First-principles data

ZrCoZn (P-62m) | PBEsol | single-crystal elastic constant C33: 166.9 GPa | single-crystal elastic constant C44: 75.59 GPa | Hill-averaged Poisson ratio: 0.380 | polycrystalline P-wave velocity: 5.066 km s⁻¹ | S-wave velocity of the polycrystalline material: 2.230 km s⁻¹ | Debye temperature derived from elastic moduli: 304.8 K
Zr4N5 (I4/m, No. 87) | PBEsol | single-crystal elastic constant C33: 456.8 GPa | single-crystal elastic constant C44: 124.7 GPa | Hill-averaged Poisson ratio: 0.243 | polycrystalline P-wave velocity: 7.949 km s⁻¹ | S-wave velocity of the polycrystalline material: 4.631 km s⁻¹ | Debye temperature derived from elastic moduli: 654.5 K
Ti5S4 (I4/m) | PBEsol | single-crystal elastic constant C33: 206.6 GPa | single-crystal elastic constant C44: 75.12 GPa | Hill-averaged Poisson ratio: 0.276 | polycrystalline P-wave velocity: 6.471 km s⁻¹ | S-wave velocity of the polycrystalline material: 3.601 km s⁻¹ | Debye temperature derived from elastic moduli: 474.9 K
Pt2Ta5Ti (P-4m2, No. 115) | HSE06 | single-crystal elastic constant C33: 454.4 GPa | single-crystal elastic constant C44: 94.73 GPa | Hill-averaged Poisson ratio: 0.279 | polycrystalline P-wave velocity: 4.906 km s⁻¹ | S-wave velocity of the polycrystalline material: 2.715 km s⁻¹ | Debye temperature derived from elastic moduli: 350.8 K
ZrTi2AgN (P4/mmm) | HSE06 | single-crystal elastic constant C33: 362.2 GPa | single-crystal elastic constant C44: 83.82 GPa | Hill-averaged Poisson ratio: 0.257
PbAl2Br6 (R3, No. 146) | r2SCAN+D3(BJ) | single-crystal elastic constant C33: 19.18 GPa | single-crystal elastic constant C44: 3.35 GPa | Hill-averaged Poisson ratio: 0.281
AgAu4 (I4/m, No. 87) | PBEsol | single-crystal elastic constant C33: 185.8 GPa | single-crystal elastic constant C44: 41.57 GPa | Hill-averaged Poisson ratio: 0.415
Sr2YCu3O6 (P4/mmm) | PBEsol | single-crystal elastic constant C33: 178.0 GPa | single-crystal elastic constant C44: 21.69 GPa | Hill-averaged Poisson ratio: 0.329 | polycrystalline P-wave velocity: 5.655 km s⁻¹ | S-wave velocity of the polycrystalline material: 2.855 km s⁻¹ | Debye temperature derived from elastic moduli: 400.3 K
Ca4Sr8Ba (I4/m, No. 87) | PBEsol | single-crystal elastic constant C33: 16.86 GPa | single-crystal elastic constant C44: 12.03 GPa | Hill-averaged Poisson ratio: 0.293 | polycrystalline P-wave velocity: 2.912 km s⁻¹ | S-wave velocity of the polycrystalline material: 1.575 km s⁻¹ | Debye temperature derived from elastic moduli: 143.2 K
Rh5Ta4Mg (P4/mmm, No. 123) | PBEsol | single-crystal elastic constant C33: 289.3 GPa | single-crystal elastic constant C44: 107.0 GPa | Hill-averaged Poisson ratio: 0.338 | polycrystalline P-wave velocity: 4.749 km s⁻¹ | S-wave velocity of the polycrystalline material: 2.351 km s⁻¹ | Debye temperature derived from elastic moduli: 316.5 K
NbYN2 (P63/mmc, No. 194) | PBEsol | single-crystal elastic constant C33: 520.8 GPa | single-crystal elastic constant C44: 177.5 GPa | Hill-averaged Poisson ratio: 0.226 | polycrystalline P-wave velocity: 8.088 km s⁻¹ | S-wave velocity of the polycrystalline material: 4.815 km s⁻¹ | Debye temperature derived from elastic moduli: 695.2 K
Na2RbSbO4 (I-42m, No. 121) | PBEsol | single-crystal elastic constant C33: 38.88 GPa | single-crystal elastic constant C44: 18.50 GPa | Hill-averaged Poisson ratio: 0.293 | polycrystalline P-wave velocity: 4.045 km s⁻¹ | S-wave velocity of the polycrystalline material: 2.190 km s⁻¹ | Debye temperature derived from elastic moduli: 283.1 K